First-principles data

CaMn2PAs (space group No. 156) by PBE → a 4.083 Å, unit-cell edge length c 6.853 Å, crystal density 4.294 g cm⁻³, d_max from P to its first coordination shell 2.470 Å
Ge2InGaTe5 (space group P3m1) by PBE → average DOS within approximately ±0.2 eV of the Fermi level 0.323 states/eV per atom